Computed values

formula, space group, case, functional, remark, result, lab value
Sr2ZrSnO6, P4/mmm, -, SevenNet-l3i5 (machine-learned potential), -, GH 86.01 GPa; Young's modulus E in the Hill approximation 216.7 GPa; elastic stiffness c11 262.3 GPa; elastic stiffness c12 117.2 GPa; elastic stiffness c13 75.58 GPa; elastic stiffness c33 291.6 GPa, -
TiTaSi2, R-3m, -, DFT (PBEsol), -, in-plane ρλ product 11.26 10⁻¹⁶ Ω m²; ρ0λ along c 13.09 10⁻¹⁶ Ω m², -
Hf2ZrS6, C2/m, "-4.5% (001) biaxial strain, out-of-plane dimension fixed", PET-OMat-S+D3(BJ) (machine-learned potential), without LO-TO splitting, highest optical phonon frequency at Γ 358 cm⁻¹, -
Sn4S3Se, -, "sheet, +2.25% biaxial strain in its plane", RPBE, -, CBM depth below vacuum 3.10 eV, -
SbVS4, P-6m2, -, PBE+D3(BJ), -, electronic DOS in a window of about ±0.2 eV centered on the Fermi energy 0.511 states/eV per atom; spin polarization near EF -27.09 %; maximum local spin moment 0.749 μB, -
GaAlBi2, P3m1, -, DFT (PBE), -, formation enthalpy 0.05 eV per atom, -
MnAu, C2/m, -1% (100) biaxial strain, rSCAN, -, calculated bandgap 0.00 eV, "unstrained MnAu (phase not stated): band gap 0 eV (metallic, no gap)"
V4C, Pm-3m, -, r2SCAN meta-GGA, doubtful: it includes the strain energy of another functional's geometry, formation enthalpy -0.16 eV per atom, -
AlB2-type HfB2, P6/mmm, -, DFT (PBEsol), -, formation enthalpy -1.09 eV per atom, "formation enthalpy -334.7 kJ/mol (hexagonal, 298 K)"
WVS4, P-3m1, -2% (0001) biaxial strain, PBE+D3(BJ), -, volume 16.4 Å³ per atom, -
CuPt-ordered Ga2PAs, R3m, +1.5% (11-20) biaxial strain, GFN1-xTB (tight binding), -, frequency of the lowest Γ-point optical mode (negative values denote imaginary frequencies) 60.68 cm⁻¹, -
Ti3CrMo2N6, P-6, -, DFT (PBEsol), -, volume 10.0 Å³ per atom, -